W2Mo3, (110) surface slab, about 9 Å thick, with cobalt in place of the outermost molybdenum by r2SCAN meta-GGA => total magnetic moment per atom 0.54 μ_B/atom
Fe2Ga3 (space group P-3m1), (0001) surface, 19.5 Å film by r2SCAN meta-GGA => total magnetic moment per atom 0.97 μ_B/atom